Simulation summary

According to r2SCAN+rVV10, a gain peak (mostly the Si-H stretch of SiH bonded to three Si; the higher in wavenumber of 2 such) in the infrared difference spectrum (after less before, reacting groups only, field normal to the surface, 20 cm-1 line width) of the step BH3(g) → BH2* + H* (at two bonded surface atoms (bare Si and bare Si)) on otherwise H-covered Si(110) (1.3 nm² cell) (remark: not checked against measurements; the product may have lower forms) has an IR intensity gain per cell, expressed as a single line of equal peak height of 7.0 km/mol. At the PBEsol ΔSCF on r2SCAN geometries level, the calcium–vacancy complex (Ca<sub>Zr</sub>–V<sub>O</sub>) in monoclinic ZrO<sub>2</sub> in P2<sub>1</sub>/c (charge 0, on the O site with 3 Zr at 2.05 to 2.16 Å, atom: Zr with 6 O at 2.03 to 2.16 Å, 2.3 Å from the defect) (remark: such values missed their lab check, which had only other elements) shows a Zr 3d core-level binding energy shift from the defect-free crystal of 0.19 eV. At the ωB97M-V/SMD//B3LYP-D4 level, Si-O bond breaking by H2O in the water-solvated Si(OSiH<sub>3</sub>)F<sub>2</sub>-OSiH<sub>3</sub> cluster model of SiO<sub>2</sub> (4 further explicit waters, in pure water, associative path) (remark: this method missed its lab check) shows a gas-phase ΔE<sub>el</sub> part of the activation Gibbs energy at 25 °C of -18.4 kJ mol⁻¹, a solvation contribution to the Gibbs free energy of activation (implicit solvent, 25 °C) of -2.0 kJ mol⁻¹, a zero-point energy contribution to the Gibbs free energy of activation at 25 °C of 8.4 kJ mol⁻¹, a thermal contribution to the activation enthalpy (excluding zero-point energy) at 25 °C of -3.5 kJ mol⁻¹ and a contribution of the entropy of activation to ΔG‡ at 25 °C (−TΔS‡) of 60.8 kJ mol⁻¹. At the rev-vdW-DF2 level, oxygen interstitial in the subsurface region of Ru(10-10) (the most weakly bound atom of an adsorbed layer of 4.3 O atoms/nm² (3 per cell), with the others left on the surface, most stable site 2.15 to 4.3 Å deep) shows a maximum displacement d<sub>max</sub> of any host atom in response to all O in the supercell of 0.35 Å and an energy cost of the host-lattice distortion caused by all O atoms in the cell together of 2.21 eV. At the LAK with a full core hole on r2SCAN geometries level, an O atom (neighbours Zn at 1.90 Å (which has 4 O), In at 2.08 Å (5 O), In at 2.15 Å (6 O), In at 2.28 Å (6 O)) in amorphous oxide with a metal composition of In:Ga:Zn = 2:1:3 (defect-free, quenched sample 3, 1 eV broadening, energy scale calibrated to ZnO's measured peak) (remark: such values missed their lab check; a learned potential made the glass) shows an O K-edge onset energy (σ = 0.25 Mb) of 531.71 eV, an O K-edge XAS intensity-weighted average energy (IWAE, 528–548 eV) of 538.72 eV, a position of the 1st of 5 absorption peaks at the O K edge of 533.5 eV, an E<sub>peak</sub> (O K-edge XAS, 2nd of 5 peaks) of 535.7 eV, an energy of the 3rd of 5 absorption maxima at the oxygen K edge of 539.1 eV and an E<sub>peak</sub> (O K-edge XAS, peak 4 of 5) of 542.8 eV. At the r2SCAN+rVV10 level, a C atom (bonded to 3 H and Si; C-Si 1.85 Å) of intact adsorbed SiMe2Cl2 on hydroxylated monoclinic HfO2(-111), with 2.3 terminal OH and 2.3 bridging OH per nm² (coverage 0.76 per nm²) (remark: partly dissociated, with a bond stretched by over 18%; at best metastable, as a reacted form is lower) shows an interatomic distance between bonded C and H atoms of 1.09 Å and a Δz above the uppermost heavy atom of the adsorbate-free surface of 3.0 Å. According to r2SCAN+rVV10, initially bare Mo(100), after adsorbing 20.2 H per nm² (0.79 nm² cell) (remark: from a provisional projection; r2SCAN+rVV10's magnetism here may be an artefact) has an ICOHP(H-Mo), mean for added H bonded to 2 Mo of -2.25 eV and an average covalent bond order ICOBI between H and Mo for newly added H bonded to 2 Mo of 0.36. According to r2SCAN, As on Si's site near the interface of SiO2 on Si(001) (model 3) (1.6 Å into the amorphous SiO2 from interface 2, at a site bonded to 4 O) (remark: one site in one model; not converged with the cell's size; the same calculation in HSE06 missed its lab check) has a Hubbard U of the defect level, U_eff, with q = 0 as the middle charge state of 0.46 eV.